Simulation summary

bare α-Al2O3 (0001) substrate, surface O atom (bonded to 3 Al, and to Ti of the adsorbate; 0.1 Å below the adsorbate-free surface's top heavy atom; O-Al 1.82 to 2.07 Å, O-adsorbate Ti 1.96 Å; one of 2 alike) beside intact adsorbed TiCl4, θ = 0.73 nm⁻² by r2SCAN on r2SCAN+rVV10 geometries (remark: partly dissociated, with a bond stretched by over 18%) => O Bader charge (ground state) -1.50 e, atoms-in-molecules (AIM) charge on O with the core vacancy present and its charge counted -0.92 e, spread of initial-state O 1s binding-energy shifts over like sites (maximum minus minimum) 0.10 eV
interstitial O in amorphous InGaZnO4 (cooled at 3 K/ps), at a site where it rests at charge 0 as a peroxide ion, with O bonded to Ga at 1.89 Å, In at 2.19 Å, and O bonded to Zn at 1.96 Å, In at 2.25 Å, Ga at 2.33 Å by DD-PBE0 (remark: a learned potential made the glass; not checked against measurements, and a related check on crystals missed; a single hole may be bound too weakly; one site in one model) => effective electron–electron correlation energy U -0.75 eV